Calculated properties

C<sub>5</sub>FeS<sub>5</sub> in No. 15; DFT (LDA); hole effective mass m<sub>h</sub>* harmonically averaged over directions 1.927 m0
C4H3BrN2 in P21/c; r2SCAN+D3(BJ); hole effective mass m<sub>h</sub>* harmonically averaged over directions 1.868 m0
C6HI2N3O6 in C2; DFT (LDA) (remark: doubtful); hole effective mass m<sub>h</sub>* harmonically averaged over directions 3.097 m0
CsNa2TaSe3O in Cm, at 1 GPa; LAK; hole effective mass m<sub>h</sub>* harmonically averaged over directions 1.188 m0
MgPb<sub>4</sub>SSe<sub>4</sub> in No. 87, (001) biaxial strain, ε<sub>∥</sub> = +1%, ε<sub>⊥</sub> = 0; DFT-PBEsol; hole effective mass m<sub>h</sub>* harmonically averaged over directions 0.182 m0; total energy per atom referenced to zero strain 2.194 meV per atom; average in-plane stress (σ<sub>xx</sub> + σ<sub>yy</sub>)/2 (tensile > 0) 1.412 GPa
C<sub>3</sub>H<sub>3</sub>BrN<sub>2</sub>O<sub>3</sub> in No. 11, (100) in-plane biaxial strain of +1%; rVV10 (remark: doubtful); hole effective mass m<sub>h</sub>* harmonically averaged over directions 2.949 m0
high tridymite (silicon(IV) oxide), shear strain of +1.2% between the [1-100] and [0001] directions; LMBJ (remark: doubtful); hole effective mass m<sub>h</sub>* harmonically averaged over directions 1.919 m0
magnesium monosulfide in No. 160; r2SCAN+rVV10; hole effective mass m<sub>h</sub>* harmonically averaged over directions 0.777 m0
C<sub>4</sub>H<sub>12</sub>F<sub>4</sub>O<sub>2</sub>Se<sub>2</sub>Sn<sub>2</sub> in No. 2, P = 1 GPa; r2SCAN+D3(BJ); hole effective mass m<sub>h</sub>* harmonically averaged over directions 2.042 m0
Ba<sub>2</sub>GaIn<sub>3</sub>O<sub>8</sub> in No. 143; DFT-PBEsol; hole effective mass m<sub>h</sub>* harmonically averaged over directions 0.876 m0
C<sub>9</sub>H<sub>8</sub>ClNO<sub>3</sub> in No. 2, P = 1.5 GPa; HSE06+D3 (remark: doubtful); hole effective mass m<sub>h</sub>* harmonically averaged over directions 4.575 m0
CdB2O4 in I4/m, -1.2% uniaxial strain along [001]; DFT-r2SCAN; hole effective mass m<sub>h</sub>* harmonically averaged over directions 1.492 m0; total energy per atom referenced to zero strain 2.145 meV per atom; uniaxial tensile stress (negative in compression) -4.970 GPa
2H-gallium monophosphide, shear strain of +3% between the [1-100] and [0001] directions; GLLB-SC; hole effective mass m<sub>h</sub>* harmonically averaged over directions 0.294 m0; vs lab value: unstrained GaP (F-43m): hole mass = 0.5 m_e (298 K)
Cs2LiAlH6 in Fm-3m; LAK; hole effective mass m<sub>h</sub>* harmonically averaged over directions 0.942 m0; 50th-percentile optical transition energy 7.589 eV
yttrium oxytelluride in No. 139, (110) in-plane biaxial strain of +2%; DFT-PBEsol; hole effective mass m<sub>h</sub>* harmonically averaged over directions 0.413 m0; total energy per atom referenced to zero strain 7.887 meV per atom; average in-plane stress (σ<sub>xx</sub> + σ<sub>yy</sub>)/2 (tensile > 0) 3.292 GPa
Na<sub>2</sub>Nb<sub>2</sub>SSe<sub>3</sub> in No. 156; WC; hole effective mass m<sub>h</sub>* harmonically averaged over directions 0.713 m0
defect chalcopyrite mercury selenogallate in No. 82, +1% [001] uniaxial strain; DFT (LDA); hole effective mass m<sub>h</sub>* harmonically averaged over directions 0.220 m0
B<sub>3</sub>In<sub>2</sub>N<sub>5</sub> in No. 119, P = 8 GPa; LAK (remark: doubtful); hole effective mass m<sub>h</sub>* harmonically averaged over directions 0.589 m0
cotunnite (lead dichloride) in No. 62, shear strain of +1.5% between the [010] and [100] directions; mTASK; hole effective mass m<sub>h</sub>* harmonically averaged over directions 2.119 m0
C<sub>4</sub>H<sub>10</sub>N<sub>2</sub>O<sub>4</sub> in No. 56, (010) in-plane biaxial strain of -1%; rVV10 (remark: doubtful); hole effective mass m<sub>h</sub>* harmonically averaged over directions 5.450 m0
Hf<sub>3</sub>O<sub>10</sub>Sr<sub>4</sub> in No. 139, (110) in-plane biaxial strain of +0.5%; DFT-PBEsol; hole effective mass m<sub>h</sub>* harmonically averaged over directions 1.335 m0; total energy per atom referenced to zero strain 0.534 meV per atom; average in-plane stress (σ<sub>xx</sub> + σ<sub>yy</sub>)/2 (tensile > 0) 1.398 GPa
FGeH<sub>5</sub>Rb<sub>2</sub> in No. 107; DFT (LDA); hole effective mass m<sub>h</sub>* harmonically averaged over directions 0.920 m0
CdMg<sub>4</sub>S<sub>6</sub>Zn in No. 5; DFT-PBEsol; hole effective mass m<sub>h</sub>* harmonically averaged over directions 0.482 m0; 50th-percentile optical transition energy 5.772 eV
C<sub>3</sub>H<sub>9</sub>In in No. 86; vdW-DF-cx (remark: doubtful); hole effective mass m<sub>h</sub>* harmonically averaged over directions 5.565 m0
Mg2HfZrN4 in P2/m; rev-vdW-DF2; hole effective mass m<sub>h</sub>* harmonically averaged over directions 0.489 m0
Pb<sub>5</sub>S<sub>2</sub>SeTe<sub>2</sub> in No. 107, (110) in-plane biaxial strain of +2.4%; LAK (remark: doubtful); hole effective mass m<sub>h</sub>* harmonically averaged over directions 0.410 m0
Pb6SSeTe4 in Cm; r2SCAN+rVV10 (remark: doubtful); hole effective mass m<sub>h</sub>* harmonically averaged over directions 0.145 m0
C4H5BrN2O in P-1, -3% biaxial strain in the (001) plane; rVV10; hole effective mass m<sub>h</sub>* harmonically averaged over directions 2.952 m0; total energy per atom referenced to zero strain 1.813 meV per atom; average in-plane stress (σ<sub>xx</sub> + σ<sub>yy</sub>)/2 (tensile > 0) -0.954 GPa
Ga<sub>2</sub>GeO<sub>7</sub>Sn in No. 8, using the In<sub>2</sub>SnGeO<sub>7</sub> cell parameters; mBJ (remark: doubtful); hole effective mass m<sub>h</sub>* harmonically averaged over directions 2.683 m0
ruthenium tetraoxide in No. 15, P = 2 GPa; HSE06+D3 (remark: doubtful); hole effective mass m<sub>h</sub>* harmonically averaged over directions 4.373 m0
Cd<sub>2</sub>GaLiTe<sub>4</sub> in No. 121; DFT-PBEsol (remark: doubtful); hole effective mass m<sub>h</sub>* harmonically averaged over directions 0.263 m0
As<sub>2</sub>O<sub>2</sub>S in No. 5, (001) biaxial strain, ε<sub>∥</sub> = +4.5%, ε<sub>⊥</sub> = 0; DFT (LDA); hole effective mass m<sub>h</sub>* harmonically averaged over directions 1.209 m0